First-principles data

r²SCAN+D4 gives LaSe2 [Immm] (remark: doubtful: it includes the strain energy of another functional's geometry) an energy of formation of -1.99 eV per atom.